Q: What does r2SCAN+rVV10 give for Ir<sub>3</sub>Ge<sub>7</sub>(110) grown on BaSiO<sub>3</sub>(001) (remark: this method failed a lab check: work of separation)?
A: The ideal work of separation is 0.624 J/m^2.